Au4HfMg3(110) in P4/mmm, 9.1 Å thick | DFT-HSE06 | work function: 4.08 eV
SrIrIn2 in Cmcm, (001) surface, 4.0 Å film | DFT-PBEsol | work function: 3.55 eV
Al2Co in P4/mmm, Zn_{Al} defect, substitution level 1/16 | DFT-r2SCAN | density of states within about 0.4 eV of the Fermi level: 0.380 states/eV per atom
Bi2AgPtO6 in R3, V_{O}^0 defect (3-fold site), calculated in a cell of 30 atoms | HSEsol (remark: doubtful: the average over energy may be far from the value at the Fermi level itself, and can even change the other way) | density of states within about 0.4 eV of the Fermi level: 0.256 states/eV per atom
GeSc2Te4 in I-4m2 | DFT-r2SCAN | volume: 29.2 Å³ per atom
Sr4SiGeO8 in Pc | SevenNet-0+D3(BJ) (machine-learned potential) | transverse speed of sound in a polycrystal: 3.000 km/s | elastic Debye temperature: 407.7 K
MgY2CrB in P4/mmm | DFT-PBEsol | computed band gap: 0.00 eV
Pt2CuGa in I4/mmm, neutral Pt vacancy, 32-atom cell, from the pure elements | DFT-r2SCAN | defect formation energy: 1.46 eV
MgNd2TiO6 in P21/c, (010) surface, 8.4 Å film | DFT-PBEsol | surface energy: 1.14 J/m²
GaIn2Sc2N5(110) in C2/m, 12.1 Å thick | DFT-r2SCAN | electron affinity: 3.34 eV
HfVS2Se2 in Pm, sheet, 1 layer | rVV10 | density of states within about 0.2 eV of the Fermi level: 0.431 states/eV per atom | spin polarisation near the Fermi level: 80.81 % | largest spin moment on one atom: 1.161 μB
PtK2RbO4 in I-4m2 | DFT-PBEsol | volume: 17.9 Å³ per atom
Ti2FeIr in Fm-3m, (110) surface, 6.4 Å film | DFT-PBEsol | mean distance to the nearest neighbour: 2.538 Å | distance between the film's outermost nuclei: 4.341 Å | shortest distance between two atoms: 2.428 Å
Al2Au3Ag in Amm2 | DFT-r2SCAN | density of states within about 0.4 eV of the Fermi level: 0.218 states/eV per atom
Cd6MgSe3Te4 in R3m, In_{Cd} defect (site 5 of 6), substitution level 1/18 | DFT-PBEsol (remark: doubtful: the moment doesn't fit the electron count, so bands are partly filled on this k-mesh) | net spin moment of the cell: 0.556 μB | largest spin moment on one atom: 0.112 μB
BeCd4SSe4 in R3m, (11-20) surface, 4.1 Å film | DFT-HSE06 | mean distance to the nearest neighbour: 2.415 Å | distance between the film's outermost nuclei: 2.740 Å | shortest distance between two atoms: 2.141 Å